Calculated properties

bare Cu(111), tetrakis(tert-butoxo)hafnium adsorbed on a full inhibitor layer of acetic acid (bound by AcOH → C2H3O2* + ½ H2; 6.7 per nm²), 1.48 nm² cell, gas at 10 Pa by transition-state theory on rev-vdW-DF2//r²SCAN+rVV10 (remark: not checked against measurements; with estimated vibrations) => log10(equilibrium coverage) of the molecularly adsorbed species at 250 °C, as a fraction of sites and with reactions neglected -12.3
bare TiN(100) slab, (2,4-dimethylpentadienyl)(ethylcyclopentadienyl)ruthenium adsorbed on a full inhibitor layer of trimethoxy(propyl)silane (bound by Si(nPr)(OMe)3 → SiC5H13O2* + CH3O*; 1.7 per nm²), at a gas pressure of 10 Pa, in a 1.78 nm² simulation cell by transition-state theory on rev-vdW-DF2//r²SCAN+rVV10 (remark: not checked against measurements; its electronic state is in doubt; with estimated vibrations) => log10(equilibrium coverage) of the molecularly adsorbed species at 250 °C, as a fraction of sites and with reactions neglected -10.5
methylated a-SiO2 representing SiOCH, with surface densities of 2.8 nm⁻² for Si-CH3 and 1.4 nm⁻² for OH, MoCl5 adsorbed on a full inhibitor layer of butylphosphonic acid (bound by BuPO3H2 + OH* → PC4H10O3* + H2O; 0.7 per nm²), at a gas pressure of 10 Pa, in a 1.45 nm² simulation cell by transition-state theory on HSE06-D3(BJ)//r²SCAN+rVV10 (remark: not checked against measurements; one patch of a glass that a learned potential made; the slab may have a lower form; with estimated vibrations) => log10(equilibrium coverage) of the molecularly adsorbed species at 400 °C, as a fraction of sites and with reactions neglected -2.5
bare ruthenium(0001), tetrakis(dimethylamido)hafnium adsorbed on a full inhibitor layer of methanesulfonic acid (bound by MeSO3H → CH3SO3* + ½ H2; 5.7 per nm²), at a gas pressure of 10 Pa, in a 1.57 nm² simulation cell by transition-state theory on rev-vdW-DF2//r²SCAN+rVV10 (remark: not checked against measurements; with estimated vibrations) => log10(equilibrium coverage) of the molecularly adsorbed species at 250 °C, as a fraction of sites and with reactions neglected -10.5